At the ωB97M-V/SMD//B3LYP-D4 level, the first intermediate in the aqueous cleavage of the Si-O bond of Si(OSiH3)3-OH (a cluster model of SiO2) by HO2⁻ (keeping its O-O bond) (3 further explicit waters, etchant at 1 mol/L, associative path; at this point: adduct) shows a Wiberg bond order (WBO) of the silicon–oxygen bond to the leaving group of 0.73, an IAO net charge q(Si) of the central atom of 1.84 e and a net atomic charge of the leaving O from IAO population analysis of -0.91 e.

According to ωB97M-V/SMD//B3LYP-D4, the second transition state in the aqueous cleavage of the Si-O bond of Si(CH2OH)(OH)2-OSiH3 (a cluster model of a low-k film or a silane's monolayer) by H3PO4 (3 further explicit waters, etchant at 1 mol/L, associative path; at this point: H transfer) has a Wiberg bond order (WBO) of the silicon–oxygen bond to the leaving group of 0.45, an IAO net charge q(Si) of the central atom of 1.74 e and a net atomic charge of the leaving O from IAO population analysis of -0.94 e.

According to ωB97M-V/SMD//B3LYP-D4, the second intermediate in the aqueous cleavage of the Si-O bond of Si(OH)3-OSO2OH (a cluster model of SiO2 in sulfuric acid) by H3PO4 with H3O⁺ (3 further explicit waters, etchant at 1 mol/L, its parts already together, associative path; at this point: adduct) has a Wiberg bond order (WBO) of the silicon–oxygen bond to the leaving group of 0.39, an IAO net charge q(Si) of the central atom of 1.89 e and a net atomic charge of the leaving O from IAO population analysis of -0.94 e.

At the ωB97M-V/SMD//B3LYP-D4 level, the first transition state in the aqueous cleavage of the Si-O bond of Si(OSi(OH)3)2(OH)-OSi(OH)3 (a cluster model of SiO2) by water (helped by H3PO4) (3 further explicit waters, etchant at 1 mol/L, associative path; at this point: Si-O forms) shows a Wiberg bond order (WBO) of the silicon–oxygen bond to the leaving group of 0.58, an IAO net charge q(Si) of the central atom of 1.91 e, a net atomic charge of the leaving O from IAO population analysis of -1.00 e and a Wiberg bond index of the forming Si–O bond of 0.23.

According to ωB97M-V/SMD//B3LYP-D4, the second transition state in the aqueous cleavage of the Si-O bond of SiF3-OAl(OH)3⁻ (a cluster model of a silicate of Al) by OH⁻ (3 further explicit waters, etchant at 1 mol/L, associative path; at this point: 2 H transfers) (remark: continuum solvation is poor at so high a charge) has a Wiberg bond order (WBO) of the silicon–oxygen bond to the leaving group of 0.81, an IAO net charge q(Si) of the central atom of 2.01 e and a net atomic charge of the leaving O from IAO population analysis of -1.09 e.

At the ωB97M-V/SMD//B3LYP-D4 level, the first transition state in the aqueous cleavage of the Si-O bond of Si(OH)2-O in the ring Si(OH)2O(SiH2O)4 (a cluster model of SiO2) by water (helped by NH3) (3 further explicit waters, etchant at 1 mol/L, associative path; at this point: Si-O forms and H transfer) shows a Wiberg bond order (WBO) of the silicon–oxygen bond to the leaving group of 0.64, an IAO net charge q(Si) of the central atom of 1.87 e, a net atomic charge of the leaving O from IAO population analysis of -1.02 e and a Wiberg bond index of the forming Si–O bond of 0.39.

According to ωB97M-V/SMD//B3LYP-D4, the second transition state in the aqueous cleavage of the Si-O bond of Si-OH at a bridgehead of the cage Si(OSiH2O)3SiH (a cluster model of SiO2) by water (3 further explicit waters, in pure water, associative path; at this point: 2 H transfers) has a Wiberg bond order (WBO) of the silicon–oxygen bond to the leaving group of 0.68, an IAO net charge q(Si) of the central atom of 1.85 e and a net atomic charge of the leaving O from IAO population analysis of -0.87 e.

At the ωB97M-V/SMD//B3LYP-D4 level, the first transition state (TS1) of Si–O bond cleavage by H2O, assisted by H3PO4, in the Si(OSiH3)2(OH)-OH cluster model of SiO2 in water (3 further explicit waters, etchant at 1 mol/L, associative path; at this point: Si-O forms) shows a Wiberg bond order (WBO) of the silicon–oxygen bond to the leaving group of 0.73, an IAO net charge q(Si) of the central atom of 1.89 e, a net atomic charge of the leaving O from IAO population analysis of -0.88 e and a Wiberg bond index of the forming Si–O bond of 0.23.

At the ωB97M-V/SMD//B3LYP-D4 level, the intermediate in the aqueous cleavage of the Si-O bond of Si(OH)3-OTi(OH)3 (a cluster model of a silicate of Ti) by acid hydrolysis with H3O⁺ (3 further explicit waters, etchant at 1 mol/L, associative path; at this point: adduct) shows a Wiberg bond order (WBO) of the silicon–oxygen bond to the leaving group of 0.47, an IAO net charge q(Si) of the central atom of 1.87 e and a net atomic charge of the leaving O from IAO population analysis of -0.70 e.

According to ωB97M-V/SMD//B3LYP-D4, Si(OSiH3)(OH)2-OSiH3 + H2O (aq), TS3 of Si-O cleavage, SiO2 cluster model (2 further explicit waters, in pure water, associative path; at this point: Si-O breaks and 2 H transfers) has a Wiberg bond order (WBO) of the silicon–oxygen bond to the leaving group of 0.49, an IAO net charge q(Si) of the central atom of 1.86 e and a net atomic charge of the leaving O from IAO population analysis of -1.00 e.

According to ωB97M-V/SMD//B3LYP-D4, the first transition state in the aqueous cleavage of the Si-O bond of Si(OH)3-OH by acid hydrolysis with H3O⁺ (6 further explicit waters, etchant at 1 mol/L, associative path; at this point: Si-O forms and H transfer) has a Wiberg bond order (WBO) of the silicon–oxygen bond to the leaving group of 0.55, an IAO net charge q(Si) of the central atom of 1.91 e, a net atomic charge of the leaving O from IAO population analysis of -0.75 e and a Wiberg bond index of the forming Si–O bond of 0.22.

At the ωB97M-V/SMD//B3LYP-D4 level, the third transition state in the aqueous cleavage of the Si-O bond of Si(OH)3-OSi(CH3)3 (a cluster model of a silylated oxide or low-k film) by H3PO4 (3 further explicit waters, etchant at 1 mol/L, associative path; at this point: H transfer) shows a Wiberg bond order (WBO) of the silicon–oxygen bond to the leaving group of 0.48, an IAO net charge q(Si) of the central atom of 1.89 e and a net atomic charge of the leaving O from IAO population analysis of -0.86 e.

According to ωB97M-V/SMD//B3LYP-D4, the third transition state in the aqueous cleavage of the Si-O bond of Si(OH)F2-OH by F⁻ with NH4⁺ (3 further explicit waters, etchant at 1 mol/L, its parts already together, associative path; at this point: Si-O breaks and H transfer) has a Wiberg bond order (WBO) of the silicon–oxygen bond to the leaving group of 0.38, an IAO net charge q(Si) of the central atom of 2.01 e and a net atomic charge of the leaving O from IAO population analysis of -0.72 e.

According to ωB97M-V/SMD//B3LYP-D4, the first transition state in the aqueous cleavage of the Si-O bond of Si(OH)3-OGe(OH)3 (a cluster model of SiGe's oxide) by H2PO4⁻ (3 further explicit waters, etchant at 1 mol/L, associative path; at this point: Si-O forms) has a Wiberg bond order (WBO) of the silicon–oxygen bond to the leaving group of 0.70, an IAO net charge q(Si) of the central atom of 1.90 e, a net atomic charge of the leaving O from IAO population analysis of -0.98 e and a Wiberg bond index of the forming Si–O bond of 0.26.

At the ωB97M-V/SMD//B3LYP-D4 level, the second intermediate in the aqueous cleavage of the Si-O bond of SiF-O at a bridgehead of the cage Si(OSiH2O)3SiH (a cluster model of SiO2) by HF with H3O⁺ (3 further explicit waters, etchant at 1 mol/L, its parts already together, associative path; at this point: adduct) shows a Wiberg bond order (WBO) of the silicon–oxygen bond to the leaving group of 0.33, an IAO net charge q(Si) of the central atom of 1.98 e and a net atomic charge of the leaving O from IAO population analysis of -0.84 e.

At the ωB97M-V/SMD//B3LYP-D4 level, the first transition state in the aqueous cleavage of the Si-O bond of Si(OH)3-OSi(CH3)3 (a cluster model of a silylated oxide or low-k film) by HF (3 further explicit waters, etchant at 1 mol/L, associative path; at this point: Si-F forms and 2 H transfers) shows a Wiberg bond order (WBO) of the silicon–oxygen bond to the leaving group of 0.70, an IAO net charge q(Si) of the central atom of 1.89 e, a net atomic charge of the leaving O from IAO population analysis of -1.01 e and a Wiberg bond index of the forming Si–F bond of 0.36.